{"compound": "Ca5Al5Bi", "space_group": "P-6m2", "method": "r²SCAN", "permittivity at 633 nm (ε1)": -2.3, "permittivity at 633 nm (ε2)": 25}
{"compound": "C15 HfFe2", "method": "r²SCAN", "permittivity at 633 nm (ε1)": 2.3, "permittivity at 633 nm (ε2)": 32}
{"compound": "D019 titanium trialuminide", "method": "r²SCAN", "permittivity at 633 nm (ε1)": 2.8, "permittivity at 633 nm (ε2)": 23}
{"compound": "Y2Ga7", "space_group": "P-3m1", "method": "r²SCAN", "permittivity at 633 nm (ε1)": -8.0, "permittivity at 633 nm (ε2)": 30}
{"compound": "CuGe2Te4", "space_group": "P-42m", "method": "r²SCAN+rVV10", "permittivity at 633 nm (ε1)": 10, "permittivity at 633 nm (ε2)": 14}
{"compound": "UOs2", "space_group": "P6_3/mmc", "method": "r²SCAN", "permittivity at 633 nm (ε1)": 0.56, "permittivity at 633 nm (ε2)": 37}
{"compound": "Cu6TiNbTe8", "space_group": "P-4m2", "method": "r²SCAN+rVV10", "permittivity at 633 nm (ε1)": 17, "permittivity at 633 nm (ε2)": 8.1}
{"compound": "Nb5W2", "space_group": "I4/mmm", "method": "r²SCAN", "permittivity at 633 nm (ε1)": -3.8, "permittivity at 633 nm (ε2)": 24}